Computed values

crystal; symmetry; system; method; remark; result
Mo(CH2CHCHCH2)3(a) → Mo(CH2CHCHCH2)2(CH2CHCHCH)(a) + H(a) on the Mo(110) surface with a preadsorbed hydrogen density of 11.4 atoms/nm²; -; 1.75 nm² cell; r²SCAN+rVV10//rev-vdW-DF2; "the same calculation in rev-vdW-DF2 missed its lab check on clean surfaces' barriers; the barrier may be far too high, as the path may not begin at the reactant's lowest pose"; "E_TS − E_IS, with the adsorbed reactant as initial state 1.19 eV; transition-state energy relative to the gas-phase reactant -2.55 eV"
aluminum phosphide; F-43m, no. 216; in tension along [111], other stresses relaxed; r²SCAN; not checked against measurements; engineering tensile strain at peak stress 17.5 %
α-In2Se3-type monolayer of AlInSeTe2 with Te-Al-Se-In-Te stacking from the bottom; -; relaxed from a polar start, fourfold metal below and sixfold above; r²SCAN; not checked against measurements; "unit cell length a 4.185 Å; thickness from atomic positions (z_max − z_min) 6.68 Å; z of the middle anion minus the mean metal z 0.319 Å; 2D electric polarization along the upward surface normal -9.8 pC/m; electrostatic potential offset of the upper vacuum from the lower vacuum -1.107 V"
amorphous In-Ga-Zn-O (In:Ga:Zn = 2:3:1); -; "O atom (neighbours Ga at 1.83 Å (which has 4 O), Ga at 1.91 Å (5 O), Zn at 1.91 Å (4 O); 1.79 Å from the defect) at an O vacancy (charge +2; the missing O was bonded to 1 In, 1 Ga and 1 Zn; nearest metals Zn at 1.7 Å, Ga at 1.9 Å, In at 2.3 Å, Ga at 3.5 Å and Ga at 3.8 Å), 1 eV broadening, energy scale calibrated to ZnO's measured peak"; LAK with a full core hole on r²SCAN geometries; "not checked against measurements; a learned potential made the glass"; "O K-edge XAS peak cross-section (1st of 3 peaks) 1.29 Mb; O K-edge XAS peak cross-section (peak 2 of 3) 0.64 Mb; O K-edge NEXAFS cross section at the 3rd of 3 maxima 0.43 Mb"
gaseous TaCl4(NHMe); -; name: tetrachloro(methylamido)tantalum; G0W0@ωB97X-D3(BJ)//ωB97X-D3(BJ); not checked against measurements; "vertical ionization energy from occupied level 7 (counted from the HOMO, degenerate levels as one) 13.1 eV; vertical ionization energy from occupied level 8 (counted from the HOMO, degenerate levels as one) 13.5 eV; vertical ionization energy from occupied level 9 (counted from the HOMO, degenerate levels as one) 13.5 eV; vertical ionization energy from occupied level 10 (counted from the HOMO, degenerate levels as one) 13.7 eV; vertical ionization energy from occupied level 11 (counted from the HOMO, degenerate levels as one) 14.0 eV; vertical ionization energy from occupied level 12 (counted from the HOMO, degenerate levels as one) 14.4 eV"
beta-gallium(III) oxide; -; Ca_Ga-F_O pair, charge 0, on the O site with 3 Ga at 1.84 to 1.94 Å and the Ga site with 6 O at 1.94 to 2.07 Å, atom: O with 2 Ga at 1.79 to 1.80 Å and 1 Ca at 2.15 Å, 2.1 Å from the defect; r²SCAN ΔSCF; such values missed their lab check; "ΔE_B(O 1s) relative to the same site in the perfect lattice -0.73 eV; O 1s core-level binding energy shift relative to the average over O sites in the perfect crystal -0.61 eV; initial-state O 1s binding-energy shift with respect to the corresponding site in the pristine crystal -0.87 eV; final-state contribution to the O 1s core-level shift relative to the same site in the perfect crystal 0.14 eV"
pristine Ta(110); -; C atom (bonded to O and 2 C, and to Ta of the surface) of intact adsorbed acetylacetone (enol), coverage 0.81 per nm²; r²SCAN on r²SCAN+rVV10 geometries; -; "net Bader charge of the carbon atom in the ground state 0.15 e; Bader charge of C with the core hole (hole charge included) -0.68 e; adsorbate's uptake of Bader electrons in response to core ionisation (overstates the charge transfer) 0.76"
gas-phase formation of SiCl(CH3)3 and Al(CH3)2Cl from SiCl2(CH3)2 and Al(CH3)3 via ligand exchange; -; -; ωB97M-V//ωB97X-D3(BJ); -; "transmission coefficient κ (Eckart tunneling, highest TS, 100 °C) 1; transmission coefficient κ (Eckart tunneling, highest TS, 200 °C) 1; transmission coefficient κ (Eckart tunneling, highest TS, 300 °C) 1; transmission coefficient κ (Eckart tunneling, highest TS, 400 °C) 1"